Simulation summary

Calculations on ordered Mg0.2Zn0.8O [R3m] (+1.5% biaxial strain in the (0001) plane) with PBEsol yield an electron effective mass of 0.18 m_e.

Calculations on thortveitite-type In2Ge2O7 [C2/m] with TPSS yield an electron effective mass of 0.24 m_e.

Calculations on ordered GaSe0.75S0.25 [P3m1] (+1% biaxial strain in the (0001) plane) with optB86b-vdW yield an electron effective mass of 0.11 m_e.

Calculations on ordered Sn0.125Si0.875 [P-43m] with PBE (remark: doubtful: the gap is so narrow that the bands may be inverted) yield an electron effective mass of 0.24 m_e.

Calculations on ScInO3 [Cm] with PBEsol yield an electron effective mass of 0.33 m_e.

Calculations on GaAs [F-43m] (on the lattice of GaP) with PBEsol+D3(BJ) yield an electron effective mass of 0.28 m_e. As measured, unstrained GaAs (zincblende, F-43m) has an electron mass of 0.07 m_e.

Calculations on HfSi2O6 [C222] with PBE yield an electron effective mass of 0.58 m_e.

Calculations on Cd5SSe4 [R3m] with PBEsol yield an electron effective mass of 0.06 m_e.